Computed values

MS2 predicts that Hf₃TaS₃Se₅ (Pm) (remark: doubtful) has a D(E) averaged from about 0.4 eV below to about 0.4 eV above EF of 0.244 states/eV per atom.
LDA predicts that neutral interstitial C in CSi₃ (P3m1) (simulation box of 36 atoms) has a D(E) averaged from about 0.4 eV below to about 0.4 eV above EF of 0.186 states/eV per atom.
PBEsol gives the (110) surface of CoCuAl2 (P4/mmm) (4.0 Å film) an average nearest-neighbour interatomic distance of 2.471 Å, a film thickness (nucleus to nucleus) of 2.071 Å and a minimum interatomic distance of 2.441 Å.
HSE06+D3(BJ) predicts that InGa₃S₄ (P3m1) has a theoretical largest Eg near the Fermi energy of 2.168 eV and a theoretical highest occupied to lowest unoccupied eigenvalue gap of 2.168 eV.
vdW-DF-cx predicts that Ag incorporated on the Cu sublattice in CuCd₂GaS₄ (I4̄2m) (substituted fraction x = 1/5) (remark: doubtful: it includes the strain energy of another functional's geometry) has a ΔE_sub of 0.2 eV.
r2SCAN+D3(BJ) predicts that a sheet of W2S3Se (Pm) (2 layers) has a cleaving energy of 0.5 J/m^2.
rev-vdW-DF2 predicts that Sb incorporated on the Si sublattice in Hf₂CSi (Pmn2₁) (substituted fraction x = 1/8) (remark: doubtful: it includes the strain energy of another functional's geometry) has a ΔE_sub of 0.2 eV.
BLYP gives an atomically thin sheet of SrPb₂Sn₃O₆ (remark: doubtful: the cell and its end members may not have kept one structure) a mixing enthalpy ΔH_mix with respect to PbSnO₂ and SrSnO₂ in the same 2D structure of -16.23 meV/atom.
RPBE gives the (010) surface plane of GeSn₂N₄ (P2₁/m) (6.6 Å thin film) a CBM depth below vacuum of 5.1 eV.
PBEsol predicts that the (010) surface plane of cesium peroxide (Immm) (12.7 Å thin film) has a surface formation energy of 0.2 J/m^2.
PBE predicts that Ga₅AlPAs₅ (P3m1) has an a of 4.021 Å and a lattice constant c of 19.88 Å.
PBEsol predicts that Al4AsP3 (Pm-3m) has an enthalpy of formation of -0.3 eV per atom.
MACE-MPA-0 (machine-learned potential) predicts that In incorporated on the Ge sublattice (next to 3 S and 3 Se) in Ge₃SSeTe (P3m1) (substituted fraction x = 1/12) has a ΔE_sub of -0.4 eV.
LDA predicts that a neutral O monovacancy (site 2 of 4) in HZO (Pc) (24-site supercell, all Δμ = 0 relative to the elemental phases) has a formation enthalpy of 6.8 eV.
HSE06@PBE predicts that an atomically thin sheet of antimony trisulfide (C2/m) (1 ML) has a CBM depth below vacuum of 4.6 eV.
MACE-MPA-0 (machine-learned potential) gives IrCoGeSi (P2₁) (remark: without LO-TO splitting) a top zone-centre optical mode of 421 cm⁻¹.